Formula	System	Functional	Remark	Result
freestanding ZrO₂ membrane with (112) faces and 8 cation layers, derived from the tetragonal P42/nmc polymorph	orientation given for a 3.6 × 3.6 × 5.2 Å bulk cell, top and bottom each with 1 × (O exchanged for 2 Cl) per 37 Å²	r2SCAN+rVV10	not checked against measurements; it may have no barrier to the lower form; only metastable	change from the bulk in the spacing between cation layers 1 and 2 (counted from the surface, mean of both faces) -10.9 %; change from the bulk in the spacing between cation layers 2 and 3 (counted from the surface, mean of both faces) 6.8 %; change from the bulk in the spacing between cation layers 3 and 4 (counted from the surface, mean of both faces) -1.9 %; change from the bulk in the spacing between cation layers 4 and 5 (counted from the surface, mean of both faces) 1.7 %
a free-standing (101) film of 8 cation layers cut from polar orthorhombic (Pca21) Hf0.5Zr0.5O2	polar axis c, Hf and Zr in alternate planes, with 2 × (F⁻ added on the positive face and O replaced by F on the negative face) per 37 Å² cell	r2SCAN+rVV10	not checked against measurements; it may have no barrier to the lower form; only metastable	change from the bulk in the spacing between cation layers 1 and 2 (counted from the polarization's positive face) -6.8 %; change from the bulk in the spacing between cation layers 2 and 3 (counted from the polarization's positive face) 2.6 %; change from the bulk in the spacing between cation layers 3 and 4 (counted from the polarization's positive face) -4.2 %; change from the bulk in the spacing between cation layers 4 and 5 (counted from the polarization's positive face) -2.5 %; change from the bulk in the spacing between cation layers 5 and 6 (counted from the polarization's positive face) 0.1 %; change from the bulk in the spacing between cation layers 6 and 7 (counted from the polarization's positive face) 10.3 %
polar o-phase (Pca21) HfO₂ (111) film with 5 layers of metal ions and vacuum on both sides	polar axis along c, 6 H₂O adsorbed on each surface per 45 Å² cell	r2SCAN+rVV10	not checked against measurements	change from the bulk in the spacing between cation layers 1 and 2 (counted from the polarization's positive face) 0.9 %; change from the bulk in the spacing between cation layers 2 and 3 (counted from the polarization's positive face) 0.8 %; change from the bulk in the spacing between cation layers 3 and 4 (counted from the polarization's positive face) 0.7 %; change from the bulk in the spacing between cation layers 4 and 5 (counted from the polarization's positive face) 0.4 %